Computed values

compound & symmetry & system & functional & remark & result \\
\hline
reaction RhCl3* + H* → RhCl2* + HCl* on Si-terminated MnP-type RhSi(011) (axes b < a < c) precovered with 15.2 H per nm² & - & 1.58 nm² cell & optB88-vdW//rev-vdW-DF2 & the same calculation in rev-vdW-DF2 missed its lab check on clean surfaces' barriers; an adsorbed state may be short-lived; the barrier may be too low, as DFT didn't follow the whole path; a lower path may have been missed & activation barrier with respect to the separately adsorbed reactants 1.27 eV \\
alpha-Al₂O₃ & #167 & Ir interstitial, charge 0, spin 1/2, about C1 symmetry, nucleus: O with 4 Al at 1.90 to 2.00 Å and 1 Ir at 2.48 Å, 2.48 Å from the atom with the most spin & r2SCAN on HSE06 geometries & this charge is never the stable one; in a test radical the isotropic part was over 25% off the all-electron value & ¹⁷O hyperfine coupling (A_xx + A_yy + A_zz)/3 -53.8 MHz; uniaxial hyperfine constant b of the oxygen-17 nucleus (A∥ = a + 2b) -8.57 MHz \\
adsorbed (CH₃)₂NNH₂ on Ru(0001) with preadsorbed CO at 9.8 per nm² & - & 1.02 nm² cell & RPBE//rev-vdW-DF2 & the same calculation in rev-vdW-DF2 missed its lab check on clean surfaces; the layer rearranges into a higher form than its reference, and a lower one may exist & adsorption energy E_ads (negative = bound) 0.85 eV; weakening of adsorption relative to the clean surface (positive if weaker) 1.34 eV \\
amorphous GaZnO_x (Ga/Zn = 1/5) & - & Zn atom (bonded to 4 O; 2.75 Å from the defect) at interstitial H (charge +1; as a hydroxyl; nearest metals Zn at 2.3 Å, Zn at 2.5 Å, Zn at 2.5 Å, Zn at 2.6 Å and Zn at 2.7 Å) & r2SCAN meta-GGA & not checked against measurements; a learned potential made the glass; without the cell's charged background, about 0.2 eV higher per unit of positive charge; with the core hole its sign may differ & initial-state Zn 1s core-level shift (CLS) from the mean Zn binding energy in the defect-free film 0.04 eV; ΔE_B(Zn 1s, initial state) with respect to the same site in the defect-free cell 0.07 eV \\